Cs₂MgH₄ (No. 139), (100) in-plane biaxial strain of -2.4% by HISS -> calculated smallest direct gap 4.694 eV
Ti₆Sc₂O (No. 164) by DFT (PBEsol) -> energy of formation -0.6 eV/atom
InBSb2 (R3m) by SevenNet-l3i5 (machine-learned potential) -> energy of formation 0.3 eV/atom
HgZn₄SeTe₄ (No. 8) by hybrid DFT (HSE06) -> energy of formation -0.6 eV/atom
LiScC (No. 216), under uniaxial strain of -2% in the [111] direction by mTASK -> calculated smallest direct gap 1.581 eV
Ca₃AlO (No. 221) by hybrid DFT (HSE06) -> volume 23 Å³/atom
matlockite-type BaFI (P4/nmm) by DFT (r2SCAN) -> calculated smallest direct gap 4.508 eV
InSnSb (No. 156) by DFT (PBEsol) -> density 6.930 g/cm³, mean distance to the nearest neighbour 2.999 Å, lattice constant a 4.249 Å, lattice constant c 5.445 Å, mean distance from the In site to its 6 nearest neighbours 3.096 Å
InAlSb2 (R3m), +1.6% uniaxial strain along [11-20] by hybrid DFT (HSE06) -> calculated smallest direct gap 0.952 eV, energy relative to the unstrained cell 1.841 meV/atom, uniaxial stress, positive in tension 1.141 GPa
Cd₂Zn₃S₄Se (No. 119) by vdW-DF2 (remark: doubtful) -> hole mass (harmonic mean over directions) 0.277 m_e
Si₃CSn₂ (No. 44), (100) plane strained biaxially by +1.5%, remaining dimensions unchanged by DFT (PBEsol) -> density of states within about 0.2 eV of the Fermi level 0.195 states/eV per atom, energy relative to the unstrained cell 5.406 meV/atom, mean in-plane stress, positive in tension 2.756 GPa
PbMgSnTe3 (Imm2) by hybrid DFT (HSE06) -> volume 31 Å³/atom